DFT results

Nb6WBi (space group #210), (111) surface
functional: r2SCAN
E_vac − E_F: 3.75 eV

LuFe4As2 (space group #136), (211) surface
functional: r2SCAN
E_vac − E_F: 4.35 eV

KFeSe2 (space group #15), (111) surface
functional: r2SCAN+rVV10
E_vac − E_F: 4.49 eV

ZrTa4Mn5 (space group #166), (10-17) surface, spin-paired calculation
functional: r2SCAN
E_vac − E_F: 4.27 eV

Zr3Os3AlSi2 (space group #189), (20-21) surface
functional: r2SCAN
E_vac − E_F: 4.21 eV

V8WGe (space group #10), (001) surface
functional: r2SCAN
E_vac − E_F: 4.23 eV

VZn2 (space group #191), (10-11) surface
functional: r2SCAN+D4
E_vac − E_F: 4.38 eV

NaCo9Si4 (space group I4/mcm), (110) surface
functional: r2SCAN
E_vac − E_F: 4.05 eV